Cs2CuHS2 in C2/m by r²SCAN+rVV10 -> magnetization M 0.00 μB/atom